{"formula": "Ag3PSe4", "sg": "Pmn21", "xc": "r2SCAN meta-GGA", "largest coupling of a longitudinal thickness vibration [%]": 2.1, "largest longitudinal piezoelectric strain coefficient [pC/N]": 10.4, "largest longitudinal piezoelectric stress coefficient [C/m²]": 0.37, "largest transverse coefficient e31,f of a clamped film [C/m²]": 0.39, "largest longitudinal piezoelectric voltage coefficient [mV m/N]": 94.6, "largest harvesting figure e31,f²/ε [GPa]": 1.4}
{"formula": "RuTeSe", "sg": "P2_13, No. 198", "xc": "HSE06 hybrid DFT", "strongest infrared line in HSE06 [cm⁻¹]": 271, "strength of the strongest infrared line in HSE06 [km/mol per formula unit]": 518, "strength per volume of all the infrared lines in HSE06 [km/mol per Å³]": 12.14, "share of the strongest infrared line in the strength of all, in HSE06 [%]": 73, "highest vibration at Γ, without the longitudinal shift, in HSE06 [cm⁻¹]": 271}
{"formula": "ScTiN2", "sg": "R-3m, No. 166", "xc": "r2SCAN meta-GGA", "resistivity at 300 K of a square wire 8 nm wide in r2SCAN, with any correction for spin-orbit coupling [μΩ cm]": 28.8, "Drude lifetime of the electrons at 300 K in r2SCAN, with any correction for spin-orbit coupling [fs]": 9.7, "phonon-limited resistivity at 77 K by Ziman's formula in r2SCAN, with any correction for spin-orbit coupling [μΩ cm]": 0.74, "plasma energy in r2SCAN, with any correction for spin-orbit coupling [eV]": 5.74, "rise of the phonon-limited resistivity with temperature at 300 K [% per K]": 0.489, "ratio of the highest to the lowest resistivity by direction in r2SCAN, with any correction for spin-orbit coupling": 1.07}
{"formula": "Cu2CdSiS4", "sg": "Pmn21", "xc": "r²SCAN's bands fitted to HSE06's (with spin-orbit coupling)", "band gap of the bands used, in HSE06 with spin-orbit coupling [eV]": 2.34}
{"formula": "grattarolaite (Fe3O3(PO4))", "xc": "HSE06 hybrid DFT", "free path beyond which half of the heat is carried at 300 K by the Boltzmann equation in HSE06 [nm]": 25.3, "share of the heat-carrying phonons' scattering that is by four-phonon collisions at 300 K by the Boltzmann equation in HSE06 [%]": 23.7, "rise in the lattice thermal conductivity in HSE06 at 300 K with one isotope of each element [%]": 0.14}
{"formula": "Zn3SeS2", "sg": "Imm2", "xc": "HSE06 hybrid DFT", "calculated band gap [eV]": 2.92}
{"formula": "chalcopyrite copper aluminum diselenide", "case": "temperature: 300, carriers: holes, doping: 19", "xc": "r2SCAN meta-GGA", "polar phonon's effective energy [meV]": 40, "longitudinal modulus, as AMSET was given it [GPa]": 114}
{"formula": "warwickite-type MgScO(BO3)", "xc": "r2SCAN meta-GGA", "density [g/cm³]": 3.35, "energy above competing phases [meV/atom]": -11, "cohesive energy [eV/atom]": 6.55, "experiment": "density 3.325 g/cm³ (warwickite, X-ray diffraction)"}
{"formula": "Zr3P", "sg": "P42/n", "xc": "r²SCAN, for the best-conducting or the mean polarisation", "remark": "above a zero of ε1 at 3.49 eV that is too damped to count", "energy of the lowest plasmon for the best-conducting or the mean polarisation [eV]": 17.95}
{"formula": "alpha-manganese sulfide", "xc": "r2SCAN meta-GGA", "remark": "without scattering by spins", "lattice thermal conductivity along a at 300 K by the Boltzmann equation in r2SCAN [W/(m K)]": 5.88, "lattice thermal conductivity along b at 300 K by the Boltzmann equation in r2SCAN [W/(m K)]": 5.88, "lattice thermal conductivity along c at 300 K by the Boltzmann equation in r2SCAN [W/(m K)]": 5.88, "mean lattice thermal conductivity with one isotope of each element at 300 K by the Boltzmann equation in r2SCAN [W/(m K)]": 5.89, "lattice thermal conductivity in its best direction at 300 K by the Boltzmann equation in r2SCAN [W/(m K)]": 5.88}
{"formula": "ZnIn2Se4 (zinc indium selenide)", "sg": "I-4, No. 82", "xc": "G0W0 with spin-orbit coupling", "calculated band gap [eV]": 2.09, "experiment": "band gap 1.82 eV (defect chalcopyrite, photoelectric)"}
{"formula": "Ga5As3Se3", "sg": "Pmm2, No. 25", "xc": "HSE06 with spin-orbit coupling where it matters, at 300 K", "density-of-states mass of the electrons in HSE06 [mₑ]": 0.12}
{"formula": "Ti5AlSb2", "sg": "I4/mcm", "case": "(100) surface", "xc": "r2SCAN meta-GGA", "work function [eV]": 4.19}
{"formula": "GdOCl (gadolinium oxychloride)", "sg": "P4/nmm, No. 129", "xc": "r2SCAN meta-GGA", "shear modulus [GPa]": 39, "Young's modulus [GPa]": 102}
{"formula": "Cu2B2SeS3 (101) surface", "sg": "C2, No. 5", "xc": "r²SCAN+rVV10", "surface energy [J/m2]": 0.62}
{"formula": "Ru2SeS3", "sg": "P21", "xc": "phonons at Γ and the response to a field (r²SCAN+rVV10)", "static permittivity, as AMSET was given it": 18.5, "polar phonon's effective energy [meV]": 44}
{"formula": "Mg2Sn3O8", "sg": "P6_3mc, No. 186", "xc": "r²SCANh", "volume [Å³/atom]": 12.0}
{"formula": "CaAg2Zn3", "sg": "P6/mmm, No. 191", "xc": "r2SCAN meta-GGA", "resistivity at 300 K of a square wire 8 nm wide in r2SCAN [μΩ cm]": 17.2}
{"formula": "MgCo2Mn2O8", "sg": "Imm2, No. 44", "xc": "r2SCAN meta-GGA", "formation energy [eV/atom]": -1.90}
{"formula": "HoPt7Si2", "sg": "I4/mmm, No. 139", "xc": "r2SCAN meta-GGA", "remark": "4f moments left out", "magnetic moment [μB/atom]": 0.00}
{"formula": "USe2Br2", "sg": "P-1, No. 2", "xc": "r²SCAN+rVV10", "density [g/cm³]": 5.93, "energy above competing phases [meV/atom]": -23, "cohesive energy [eV/atom]": 4.19}
{"formula": "ullmannite-type BiIrSe", "xc": "r²SCAN+rVV10", "volume [Å³/atom]": 21.1}
{"formula": "Na2Zn3Al", "sg": "R-3m, No. 166", "xc": "r2SCAN meta-GGA", "shear modulus [GPa]": 27, "Young's modulus [GPa]": 68}
{"formula": "ordered GeSe0.875S0.125", "sg": "P-1, No. 2", "xc": "r²SCAN+D4", "magnetic moment [μB/atom]": 0.00}